## quartz (silicon dioxide) (P3221), silicon-site chromium (Cr_Si), net spin 1 μB at charge +1 and 2 μB at charge 0
DD-r2SCAN results
(+/0) level relative to the valence band maximum: 2.27 eV
(+/0) level's depth below the conduction band minimum: 8.31 eV

## H interstitial in amorphous Ga-Zn-O (Ga:Zn = 1:2), mean over 6 sites with 1 Ga + 2 Zn around the hydroxyl's O, Fermi level at the conduction band minimum, against ½H2
HSE06 results
remark: a learned potential made the glass; not checked against measurements
E_form, charge state +1: -0.26 eV

## amorphous InGaZnO4 of low density (5.53 g/cm³), O atom (bonded to 2 In and 1 Zn; 3.63 Å from the defect) at an O vacancy (charge +2; the missing O was bonded to 2 Ga and 3 Zn; nearest metals Zn at 2.1 Å, Ga at 2.2 Å, Zn at 2.4 Å, Zn at 2.4 Å and Ga at 2.8 Å)
r2SCAN results
remark: not checked against measurements; a learned potential made the glass; includes a lasting rearrangement of the glass; without the cell's charged background, about 0.2 eV higher per unit of positive charge; with the core hole its sign may differ
O 1s XPS binding energy shift (initial-state approximation) referenced to the mean of all O sites in the defect-free film: -0.32 eV
change in the atom's initial-state O 1s binding energy on introducing the defect: 0.14 eV

## dissociative attachment of a free electron to MoBr2(CO)4 (gas phase, products MoBr(CO)4⁻ and Br)
B2GP-PLYP-D3(BJ)//ωB97X-D3(BJ) results
remark: not checked against measurements
minimum energy thermochemically required for the reaction at 0 K: -1.28 eV